Computed values

HfRhPt (P6₃/mmc) was studied in r2SCAN, where its shear modulus equals 43.6 GPa, its elastic modulus equals 123 GPa, its negative ratio of transverse to axial strain equals 0.41, its D_calc equals 16.2 g/cm³, its inverse volume compressibility equals 221 GPa and its universal elastic anisotropy (AU) equals 3.5. Within r2SCAN+U, vanadium fluorophosphate (C2/c) is found to have a V-site Vzz of -5.52 ×10²¹ V/m², a quadrupole asymmetry parameter for vanadium of 0.37, a V quadrupolar coupling constant CQ (absolute value) of 6.94 MHz, a highest pure quadrupole resonance frequency of vanadium of 1.47 MHz, a P-site Vzz of -0.85 ×10²¹ V/m² and a quadrupole asymmetry parameter for phosphorus of 0.74. CoAg₃Al₆ (P3m1) was studied in r2SCAN (remark: metallic, and in good metals electrons carry most of the heat), where its bulk modulus divided by modulus of rigidity equals 1.90, its longitudinal sound velocity vL equals 5.86 km/s, its shear sound velocity equals 3.26 km/s, its mean sound speed equals 3.63 km/s, its TD equals 426 K and its κph,min equals 1.1 W/m·K. CaAu₉Al₂ (I4₁/amd) was studied in r2SCAN, where its volume equals 18.6 Å³/atom. Within r2SCAN, Sc₂Pt₂In₃Ga (Cm) is found to have a number of electrons in occupied 5p states per In atom of 2.3, an In 5p-band center vs. EF (occupied states) of -3.30 eV, a number of electrons in occupied 4s states per Ga atom of 1.1, a Ga 4s-band center vs. EF (occupied states) of -7.05 eV, a number of electrons in occupied 4p states per Ga atom of 2.4 and a Ga 4p-band center vs. EF (occupied states) of -3.46 eV. Pb3(SeO3)2Cl2 (C2/c) was studied in r2SCAN, where its Se-site Vzz equals -36.0 ×10²¹ V/m², its quadrupole asymmetry parameter for selenium equals 0.21, its Cl-site Vzz equals -3.75 ×10²¹ V/m², its quadrupole asymmetry parameter for chlorine equals 0.47, its Cl quadrupolar coupling constant CQ (absolute value) equals 7.42 MHz and its highest pure quadrupole resonance frequency of chlorine equals 3.84 MHz. Within r2SCAN, K₃Ge₂Nb₃O₁₃ (P6̄2m) is found to have a conduction-band density-of-states effective mass of 5.1 mₑ, an effective density of states in the conduction band at 300 K of 2.8e+20 cm⁻³, an E_CB2 − E_CB1 of 0.14 eV, a mh* of 8.8 mₑ, a valence-band density-of-states effective mass of 15 mₑ and a hole effective density of states (Nv) at 300 K of 1.4e+21 cm⁻³. Within r2SCAN, PuNiAs (P6₃/mmc) is found to have an As quadrupolar coupling constant CQ (absolute value) of 28.0 MHz and a highest pure quadrupole resonance frequency of arsenic of 14.0 MHz.